Calculated properties

With r2SCAN, we obtain for Bi on N's site in Ti2CN [I41/amd] (an ordered alloy) a Bi Bader charge of -0.58 e, a Bi site moment, m(Bi) of 0 μ_B, a relaxation volume of 24.8 Å³, a shortest bismuth-titanium distance of 2.45 Å, a shortest bismuth-carbon distance of 3.05 Å and a shortest bismuth-nitrogen distance of 3.07 Å.

Calculations on substitutional Bi on the Ti site in amorphous Ti35Al15N50 (site-averaged) with r2SCAN (remark: a learned potential made the glass) yield a net Bader charge of Bi of 0.46 e, a Bader region volume of the Bi atom of 23.6 Å³, a m_Bi of 0 μ_B and a distance from Bi to its nearest neighbor of 2.25 Å.

With r2SCAN, we obtain for an added Bi atom in a-Ru80P20 (relaxation started from the biggest holes in the network, averaged over sites) (remark: a learned potential made the glass) a QTAIM charge of Bi at the equilibrium position of 0.48 e, an atoms-in-molecules (AIM) volume of Bi at its stable site of 18.5 Å³, an atomic magnetic moment of Bi at a local energy minimum of 0 μ_B and a relaxed NN distance around Bi of 2.62 Å.

Calculations on vacancy-mediated bismuth diffusion in divanadium nitride (V2N) [P-31m, trigonal] (on the V sublattice, in a pair with one V vacancy) with r2SCAN yield a Bader atomic charge of bismuth in the transition-state configuration of -0.83 e, a magnetic moment of Bi at the transition state of 0.02 μ_B, a relaxation volume at the saddle point of 11.6 Å³, a closest Bi-N contact in the saddle-point configuration of 2.49 Å and a closest Bi-V contact in the saddle-point configuration of 2.66 Å.

With r2SCAN, we obtain for an extra Bi atom in amorphous TiSi (relaxed from the largest voids, mean over sites) (remark: a learned potential made the glass) a q_Bader(Bi) at the lowest-barrier saddle point of -0.60 e, a QTAIM atomic volume of Bi at the saddle point of the hop with the smallest migration barrier of 25.7 Å³, an atomic magnetic moment of Bi at the saddle of the minimum-barrier hop of 0 μ_B and a d_NN(Bi) at the saddle point of the lowest-barrier hop of 2.66 Å.

Calculations on Bi on Ni's site in NiSi [Pnma] with r2SCAN yield a Bi Bader charge of 0.11 e, a Bi site moment, m(Bi) of 0 μ_B, a relaxation volume of 24.0 Å³, a shortest bismuth-silicon distance of 2.62 Å and a shortest bismuth-nickel distance of 2.67 Å.

With r2SCAN, we obtain for an added Bi atom in a-La2O3 (in the -1 charge state, mean over the most stable site of each cell) (remark: a learned potential made the glass) a net Bader charge of Bi of -0.53 e and a total spin moment of the cell of 0.0 μ_B.

With r2SCAN, we obtain for the point defect Bi_Cu in copper dialuminide (CuAl2) [I4/mcm, tetragonal] a Bi Bader charge of -1.35 e, a Bi site moment, m(Bi) of 0 μ_B, a relaxation volume of 28.7 Å³, a shortest bismuth-copper distance of 2.54 Å and a shortest bismuth-aluminum distance of 2.86 Å.

With r2SCAN, we obtain for an extra Bi atom in amorphous MoN (relaxed from the largest voids, mean over sites) (remark: a learned potential made the glass) a QTAIM charge of Bi at the equilibrium position of 0.27 e, an atoms-in-molecules (AIM) volume of Bi at its stable site of 23.1 Å³, an atomic magnetic moment of Bi at a local energy minimum of 0 μ_B and a relaxed NN distance around Bi of 2.44 Å.